1. Si–C bond cleavage in the low-k organosilicate cluster model Si(OH)F2–CH3 by OH⁻ with N(CH3)4⁺ in aqueous solution, 3 more waters included explicitly, 1 mol dm⁻³ etchant with its components already associated, proceeds associatively: LC-ωPBE-D3(BJ)/SMD//B3LYP-D4 (remark: this method missed its lab check; the change with temperature is unreliable) log10 of the per-bond transition state theory rate in s⁻¹ at 80 °C with 1 M preformed etchant complex -8.8
2. a-InZnO (In:Zn = 1:2), Zn atom (neighbours O at 1.96, 2.02, 2.02 and 2.07 Å; nearest metal Zn at 3.17 Å; 2.24 Å from the defect) at interstitial H (charge +1; as a hydroxyl; nearest metals Zn at 2.2 Å, Zn at 2.5 Å, In at 2.6 Å, In at 2.6 Å and In at 2.8 Å): r2SCAN meta-GGA (remark: not checked against measurements; a learned potential made the glass; without the cell's charged background, about 0.2 eV higher per unit of positive charge; with the core hole its sign may differ) Zn 1s binding energy shift without final-state effects, relative to the Zn average in the defect-free film 0.15 eV, ΔE_B(Zn 1s, initial state) with respect to the same site in the defect-free cell 0.47 eV
3. tetragonal P42/nmc HfO2 with N occupying 3.12% of anion sites and compensating V_O on 1.56% of O sites, epitaxially matched to polar-phase (001) at -2% in-plane biaxial strain, oriented to minimize its own energy, Hf32O61N2 cell: HSE06 on r²SCAN+rVV10 geometries (remark: the same calculation in r2SCAN+rVV10 missed its lab check; the tetragonal cell is distorted, and is tetragonal only on average) energy referenced to the polar Pca21 film 38.9 meV per formula unit
4. orthorhombic Sb2Se3 (Pnma), C on Se's site, on the 4c site with 3 Sb neighbours at a mean 2.87 Å: HSE06 hybrid DFT distance between C and its nearest neighbor Se in the +4 charge state 1.82 Å, C displacement from the ideal lattice site, charge state +4 3.22 Å, distance between C and its nearest neighbor Se in the +2 charge state 1.80 Å, C displacement from the ideal lattice site, charge state +2 0.48 Å, distance between C and its nearest neighbor Sb in the -2 charge state 2.09 Å, C displacement from the ideal lattice site, charge state -2 0.69 Å
5. Mo3Al (Pm-3n): RPBE on rescaled r²SCAN geometries (remark: not checked against measurements) area-normalized bulk ballistic conductance G_bal/A along [110] at 300 K 0.489 ×10¹⁵ S/m²
6. gaseous SbCl3(py)⁺, doublet, cation of: trichloro(pyridine)antimony: ωB97X-D3(BJ) center-to-ligand d_min(Sb–Cl) 2.271 Å, longest Sb–Cl distance from the central atom to a ligand 2.367 Å, Sb–N separation 2.143 Å, minimum bond angle θ(Cl–Sb–Cl) 102 °, maximum Cl–Sb–Cl valence angle 155 °, min ∠Cl-Sb-N 90 °
7. Zn4SeS3 (P-43m), interstitial Mg, an ordered alloy: DD-RSH-CAM distance between Mg and its nearest neighbor S in the +2 charge state 2.61 Å
8. step in which adsorbed CHCHCH and adsorbed O react to give adsorbed CHCHC and adsorbed OH on Rh(100): harmonic transition-state theory on rev-vdW-DF2 (remark: this method missed its lab check on barriers) log10 of the forward rate coefficient in s⁻¹ per surface site at 200 °C, for unit coverages of the reactants 5.1, log10 of the forward rate coefficient in s⁻¹ per surface site at 300 °C, for unit coverages of the reactants 6.4, log10 of the forward rate coefficient in s⁻¹ per surface site at 400 °C, for unit coverages of the reactants 7.3, log₁₀(k_−1/s⁻¹), reverse step, per site with θ = 1 for each reacting adsorbate, T = 300 °C 8.5